DFT results

According to PET-OMat-S (machine-learned potential), InGa4AlN6 (space group Cm) has a formation energy of -0.55 eV per atom.
At the PET-MAD-S 1.6+D3(BJ) (machine-learned potential) level, TiGeSi4N8 (space group F-43m) shows a formation energy of -1.08 eV per atom.
At the vdW-DF level, orthorhombic Pb2SbTaO6 (space group Amm2) (remark: doubtful: it includes the strain energy of another functional's geometry) shows a formation energy of -1.86 eV per atom.
According to PBE, orthorhombic NiAsTe (space group Immm) (remark: doubtful: it includes the strain energy of another functional's geometry) has a formation energy of 0.05 eV per atom.
At the rVV10 level, tetragonal ordered CdS0.5Te0.25Se0.25 (space group P4mm) shows a formation energy of -0.47 eV per atom.
According to SevenNet-l3i5 (machine-learned potential), trigonal TiWC (space group P3m1) has a formation energy of -0.50 eV per atom.
At the PET-MAD-S 1.6 (machine-learned potential) level, orthorhombic VTiSi2 (space group Pmmm) shows a formation energy of -0.41 eV per atom.
At the SevenNet-0 (machine-learned potential) level, tetragonal Pb2HfNbO6 (space group I4mm) shows a formation energy of -2.25 eV per atom.
According to LAK, TaNbO5 (space group I4mm) (remark: doubtful: it includes the strain energy of another functional's geometry) has a formation energy of -2.84 eV per atom.
According to PBEsol, rhombohedral Sr3MgCoO6 (space group R-3c) (ferromagnetic order) has a formation energy of -2.44 eV per atom.
According to rVV10, hexagonal TiTaSe2Te2 (space group P-6m2) has a formation energy of -0.60 eV per atom.
At the MACE-MPA-0 (machine-learned potential) level, rhombohedral Ti3AlN4 (space group R-3m) shows a formation energy of -1.60 eV per atom.
According to rev-vdW-DF2, monoclinic Mg2CdSnO4 (space group Pm) has a formation energy of -1.94 eV per atom.
According to PBE, LaIrGe3 (space group I4mm) has a formation energy of -0.73 eV per atom.
According to PBE, tetragonal TaBi2SbO10 (space group P4mm) (remark: doubtful: it includes the strain energy of another functional's geometry) has a formation energy of -0.91 eV per atom.
According to TPSS, orthorhombic K5PS4Cl2 (space group Amm2) (remark: doubtful: it includes the strain energy of another functional's geometry) has a formation energy of -1.31 eV per atom.
At the PBE+D3(BJ) level, hexagonal MoReSe4 (space group P-6m2) shows a formation energy of -0.38 eV per atom.
At the revTPSS level, orthorhombic W2IrPt (space group Pmm2) shows a formation energy of -0.29 eV per atom.
According to LDA, monoclinic PbWSe4 (space group P2/m) (remark: doubtful: it includes the strain energy of another functional's geometry) has a formation energy of -0.22 eV per atom.
According to PBE, B4N3Sb (space group Cm) has a formation energy of -0.29 eV per atom.
According to PBE, orthorhombic La4Ni13C4 (space group Cmmm) has a formation energy of -0.28 eV per atom.
According to rev-vdW-DF2, trigonal GeBi3SbTe7 (space group P3m1) has a formation energy of -0.18 eV per atom.
At the PBE level, hexagonal ReSTe (space group P-6m2) (remark: doubtful: it includes the strain energy of another functional's geometry) shows a formation energy of 0.07 eV per atom.
At the r²SCAN+D3(BJ) level, trigonal HfSnS3Se (space group P3m1) shows a formation energy of -1.19 eV per atom.
At the PBEsol level, Pb3Be3S2Se4 (space group P4mm) (remark: doubtful: it includes the strain energy of another functional's geometry) shows a formation energy of -0.26 eV per atom.
At the PET-MAD-S 1.6+D3(BJ) (machine-learned potential) level, orthorhombic HgBe3S2Se2 (space group Pmm2) shows a formation energy of -0.84 eV per atom.
According to PBE+D3(BJ), triclinic Na7AgB4O10 (space group P1) (remark: doubtful: it includes the strain energy of another functional's geometry) has a formation energy of -1.98 eV per atom.
At the r²SCAN+rVV10 level, rhombohedral Ti2Ru4PtAl3 (space group R3m) shows a formation energy of -0.94 eV per atom.
At the PET-OMAD-S (machine-learned potential) level, monoclinic Ca6AuMg (space group C2/m) shows a formation energy of -0.16 eV per atom.
At the optB88-vdW level, tetragonal Rb2Hf2O5 (space group P4/mmm) shows a formation energy of -3.10 eV per atom.
At the WC level, OsAgS3 (space group R3c) shows a formation energy of -0.03 eV per atom.
At the r2SCAN level, orthorhombic ordered Ta0.5Nb1.5AsBi (space group Pmm2) shows a formation energy of -0.15 eV per atom.